DFT results

Calculations on Tl5Ag [I4/mcm, #140] with HSE06 hybrid DFT yield a ΔEf of 0.07 eV atom⁻¹.
With HSE06 hybrid DFT, we obtain for Ir2MoMg [P4/mmm, #123] a ΔEf of -0.38 eV atom⁻¹.
Calculations on 1T-PdSe2 [P-3m1, #164] with AM05 (remark: doubtful: it includes the strain energy of another functional's geometry) yield a ΔEf of -0.29 eV atom⁻¹.
Calculations on rhombohedral BiBaO3 with rSCAN (remark: doubtful: it includes the strain energy of another functional's geometry) yield a ΔEf of -2.04 eV atom⁻¹.
With DFT (PBEsol), we obtain for Pt2Pd4La2Si [C2/m, #12] a ΔEf of -0.90 eV atom⁻¹.
With r2SCAN meta-GGA, we obtain for In4Sb3Se [Cmmm, #65] a ΔEf of -0.18 eV atom⁻¹.
Calculations on Au2NaPO4 [I-42m, #121] with SevenNet-0 (machine-learned potential) yield a ΔEf of -1.21 eV atom⁻¹.
Calculations on Tl2SiS3 [C2/m, #12] with SG4 yield a ΔEf of -0.54 eV atom⁻¹.
Calculations on Hg3MgS2Se2 [Fmm2, #42] with PET-OMat-S (machine-learned potential) yield a ΔEf of -0.44 eV atom⁻¹.
Calculations on ZnBePbSe3 [P3m1, #156] with DFT-LDA (remark: doubtful: it includes the strain energy of another functional's geometry) yield a ΔEf of -0.46 eV atom⁻¹.
With LAK, we obtain for WMoGe4 [F222, #22] (remark: doubtful: it includes the strain energy of another functional's geometry) a ΔEf of 0.24 eV atom⁻¹.
With MACE-MPA-0 (machine-learned potential), we obtain for Cu3AsSeS3 [Aem2, #39] a ΔEf of -0.19 eV atom⁻¹.